[rev-vdW-DF2] pristine (111) facet of Rh, ordered monolayer of the thiol C2H6S (R-SH → RS* + ½ H2, R = ethyl), Γ = 5.36 molecules nm⁻², 1/cell: mean number of bonds to the surface = 3 per molecule, mean bond length from the molecule's S to the surface's Rh = 2.48 Å